DFT results

HgGeBi₂ [I4̄2d], +0.8% uniaxial strain along [110]
functional: r2SCAN
lattice parameter along the a axis: 6.665 Å
cell parameter along the c axis: 12.67 Å
mass density: 8.157 g cm⁻³
⟨dNN⟩: 2.804 Å
shortest center-to-vertex distance in the Ge coordination polyhedron: 2.770 Å
maximum first-shell Ge–neighbour separation r_max: 2.773 Å

Ni7Co [R-3m]
functional: r2SCAN
mean atomic volume: 10.7 A^3/atom

MgGa₂S₂Se₂ [P1]
functional: LC-ωPBE
lowest zone-centre optic mode frequency (negative when imaginary): 96.70 cm-1

Sr₂Pd₃Ag₄ [Fmmm]
functional: HSE06
mean atomic volume: 20.8 A^3/atom

K3In2Br5 [I4/mmm]
functional: MS0
calculated lowest direct bandgap: 2.102 eV

USiS [P4/nmm]
functional: PBEsol
total magnetic moment per atom: 0.55 μ_B/atom

Cr₃Pt₅ [P4/mmm], on the lattice of V3Pt5
functional: r2SCAN
density of states within about 0.2 eV of the Fermi energy: 0.992 states/eV per atom
spin polarization near the Fermi level: 56.42 %
modulus of rigidity (Hill average): 95.90 GPa
Young's modulus (Voigt–Reuss–Hill average): 252.2 GPa
elastic stiffness constant C11: 455.1 GPa
elastic stiffness constant C12: 89.83 GPa

Ni₃S [C2/m], at 5 GPa
functional: PBEsol
calculated band gap Eg: 0.00 eV